## amorphous In-Ga-Zn oxide (In:Ga:Zn = 5:1:6), O atom (bonded to 2 In, 1 Ga and 1 Zn at 2.08 to 2.14 Å), defect-free, quenched sample 4
HSE06 on r2SCAN geometries results
remark: such values missed their lab check; a learned potential made the glass
¹⁷O C_Q: -2.83 MHz

## 3-layer WSe$_2$ slab with the stacking sequence AbA BcB AbA, sites lettered from the bottom, anions in capitals
HSE06 on r2SCAN+rVV10 geometries results
remark: not checked against measurements
average electrostatic potential at the atoms of layer 2 relative to those of layer 1 (layers numbered from the bottom): -35.8 mV
average electrostatic potential at the atoms of layer 3 relative to those of layer 2 (layers numbered from the bottom): 35.8 mV

## EtI adsorbed on 4H-SiC(0001), with one OH on each top Si atom, coverage 1.02 per nm², intact
r2SCAN+rVV10 results
remark: not checked against measurements; an idealized termination
adsorption energy, defined as E(adsorbate/surface) − E(surface) − E(free adsorbate): -0.37 eV

## H-terminated Si(100)-(2×1) (one H per dimer atom), etch step (*O)2(*SiH)SiH + HCl(g) → (*O)(*SiH)SiHCl + *OH (HCl breaking the Si-O back bond; O inserted in two of its back bonds), 1.18 nm² cell
HSE06-D3(BJ)//r2SCAN+rVV10 with a CCSD(T) cluster correction results
remark: not checked against measurements
energy change on adsorption of the intact reactant (negative if bound): -0.27 eV
product energy minus the sum of the isolated reactant energies: 0.00 eV

## elementary step SiClCH3* + * → CH3* + SiCl* on Ru(0001)
rev-vdW-DF2 results
r(C···Si) of the scissile bond in the transition structure: 2.30 Å
magnitude of the TS imaginary frequency with the slab atoms held fixed: 179 1/cm
Q$_{ads}$^TS (Bader, net): 0.25 e
change in forward activation energy on including zero-point energy: -0.04 eV

## amorphous In$_2$O$_3$, In atom (with a share of the trapped electrons; neighbours O at 2.07, 2.12, 2.17 and 2.50 Å; nearest metal In at 2.89 Å; 1.9 Å from the defect) at an O vacancy holding one H (charge -1; as H on metal; the missing O was bonded to 3 In; nearest metals In at 1.4 Å, In at 1.9 Å, In at 2.3 Å, In at 3.1 Å and In at 3.8 Å)
LAK ΔSCF on r2SCAN geometries results
remark: not checked against measurements; a learned potential made the glass; metals trap two of the electrons, and in HSE06 such forms are almost never as stable as charge +1; without the cell's charged background, about 0.2 eV higher per unit of positive charge
E$_B$(In 3d) − ⟨E$_B$(In 3d, defect-free film)⟩: -0.42 eV

## intermediate in the aqueous cleavage of the Si-O bond of Si(CH3)(OH)2-OSiH3 (a cluster model of a low-k organosilicate) by water (helped by H3PO4), 3 further explicit waters, etchant at 1 mol/L, associative path; at this point: adduct
B3LYP-D4/C-PCM results
length of the Si–O bond to the leaving group: 1.745 Å

## polar orthorhombic (Pca21) HfO$_2$ with Sn on 3.12% of the cation sites, stress-free, one quasi-random Hf31SnO64 cell, single domain, axis 1 the long one and 3 along the polarization as counted from fluorite
r2SCAN+rVV10 results
remark: not checked against measurements
C11: 399 GPa
C22: 417 GPa
C33: 405 GPa
C23: 133 GPa
C13: 113 GPa
C12: 154 GPa

## gas-phase reaction MoO2F2 → MoOF2 + O
r2SCAN-D4//PBE0-D3(BJ) results
remark: not checked against measurements
bond dissociation enthalpy (BDE) at 298 K: 652.1 kJ/mol

## TiSi$_2$ (No. 63), point defect $\mathrm{V_{Si}}$
RPBE results
remark: the same calculation in r2SCAN missed its lab check on diffusion in compounds
E$_a$ of diffusion along [001], formation energy included, stoichiometric material at 300 °C: 1.07 eV

## bare Co(0001), Mo(C6H6)2 adsorbed, 0.84 nm² cell
r2SCAN+rVV10 results
remark: crowded by its periodic images; the adsorbed molecule has a nearly broken bond
adsorption-induced change in cell dipole moment, positive with the positive end outward: 0.85 e Å
work-function shift on adsorption: -1.82 eV
ΔZPE for adsorption: -0.11 eV
harmonic ΔS of adsorption at 250 °C and 1 bar: -171 J/(mol K)

## Ge, point defect $\mathrm{Pd_{i}}$
DFT (r2SCAN) results
Bader charge of the Pd atom in charge state 0: -0.34 e